Computed values

With harmonic transition-state theory on rev-vdW-DF2, we obtain for Cl–H bond scission in adsorbed HCl on Rh(111) with a Cl precoverage of 7.0 × 10^14 cm⁻² (surface cell area 1.01 nm²) (remark: this method missed its lab check on clean surfaces' barriers) a decadic logarithm of the forward rate coefficient in s⁻¹ at 200 °C of 8.6, a decadic logarithm of the forward rate coefficient in s⁻¹ at 300 °C of 9.2, a decadic logarithm of the forward rate coefficient in s⁻¹ at 400 °C of 9.6 and a log10 kb (s⁻¹ per site, unit coverages) at 300 °C of 7.9.

Calculations on dissociation of adsorbed CH3CH(CH3)NCHCNCH(CH3)CH3 into CH3CH(CH3)NCHCNC(CH3)CH3* and H* on Si-terminated NiSi2(111) with harmonic transition-state theory on RPBE//rev-vdW-DF2 yield a decadic logarithm of the forward rate coefficient in s⁻¹ at 200 °C of 6.5, a decadic logarithm of the forward rate coefficient in s⁻¹ at 300 °C of 7.6, a decadic logarithm of the forward rate coefficient in s⁻¹ at 400 °C of 8.4 and a log10 kb (s⁻¹ per site, unit coverages) at 300 °C of 10.7.

Calculations on the reaction SiH3Cl* → SiH2Cl* + H* on Mo(110) with harmonic transition-state theory on optB88-vdW//rev-vdW-DF2 (remark: the same calculation in rev-vdW-DF2 missed its lab check on barriers; it probably has a faster way to split; no saddle, as the path falls straight to the products) yield a decadic logarithm of the forward rate coefficient in s⁻¹ at 200 °C of 12.7, a decadic logarithm of the forward rate coefficient in s⁻¹ at 300 °C of 12.8, a decadic logarithm of the forward rate coefficient in s⁻¹ at 400 °C of 12.8, a log10 kb (s⁻¹ per site, unit coverages) at 300 °C of 8.6 and a common logarithm of the reaction probability per molecule striking the surface from the gas at 300 °C of 0.0.

With harmonic transition-state theory on rev-vdW-DF2, we obtain for the fragmentation of surface-bound Ir(acac)(CO)2 into Ir(CO)2 and acac adsorbates on iridium (111) (acac: acetylacetonate) (remark: this method missed its lab check on barriers; a much lower path may exist; DFT didn't follow the whole path) a decadic logarithm of the forward rate coefficient in s⁻¹ at 200 °C of 0.5, a decadic logarithm of the forward rate coefficient in s⁻¹ at 300 °C of 2.6, a decadic logarithm of the forward rate coefficient in s⁻¹ at 400 °C of 4.1, a log10 kb (s⁻¹ per site, unit coverages) at 300 °C of 5.5 and a common logarithm of the reaction probability per molecule striking the surface from the gas at 300 °C of 0.0.

With harmonic transition-state theory on r2SCAN+rVV10//rev-vdW-DF2, we obtain for the reaction Ru(dmpd)2* + O* → Ru(CH3C(CH2)CHC(CH2)CH2)(dmpd)* + OH* on Ru(10-15) (dmpd: 2,4-dimethylpentadienyl) (remark: the same calculation in rev-vdW-DF2 missed its lab check on barriers; a much lower path may exist) a log10 of the forward rate constant in s⁻¹ at 200 °C, per site at unit coverages of -9.6, a log10 of the forward rate constant in s⁻¹ at 300 °C, per site at unit coverages of -5.7, a log10 of the forward rate constant in s⁻¹ at 400 °C, per site at unit coverages of -2.9 and a log10 kb (s⁻¹ per site, unit coverages) at 300 °C of -16.8.

Calculations on the reaction CH* → C* + H* on Co(0001) with harmonic transition-state theory on rev-vdW-DF2 (remark: this method missed its lab check on barriers) yield a decadic logarithm of the forward rate coefficient in s⁻¹ at 200 °C of 3.3, a decadic logarithm of the forward rate coefficient in s⁻¹ at 300 °C of 5.1, a decadic logarithm of the forward rate coefficient in s⁻¹ at 400 °C of 6.3 and a log10 kb (s⁻¹ per site, unit coverages) at 300 °C of 7.0.

With harmonic transition-state theory on optB88-vdW//rev-vdW-DF2, we obtain for the C2H2* + O* → CHC* + OH* step on the (111) surface of Cu (remark: the same calculation in rev-vdW-DF2 missed its lab check on barriers) a log10 of the forward rate constant in s⁻¹ at 200 °C, per site at unit coverages of 2.5, a log10 of the forward rate constant in s⁻¹ at 300 °C, per site at unit coverages of 4.5, a log10 of the forward rate constant in s⁻¹ at 400 °C, per site at unit coverages of 5.9 and a log10 kb (s⁻¹ per site, unit coverages) at 300 °C of 4.1.

With harmonic transition-state theory on r2SCAN+rVV10//rev-vdW-DF2, we obtain for dissociation of adsorbed SiCl2N(CH3)2 into SiClN(CH3)2* and Cl* on Si-terminated CoSi2(111) (remark: the same calculation in rev-vdW-DF2 missed its lab check on barriers) a decadic logarithm of the forward rate coefficient in s⁻¹ at 200 °C of 7.3, a decadic logarithm of the forward rate coefficient in s⁻¹ at 300 °C of 8.3, a decadic logarithm of the forward rate coefficient in s⁻¹ at 400 °C of 9.1 and a log10 kb (s⁻¹ per site, unit coverages) at 300 °C of 9.7.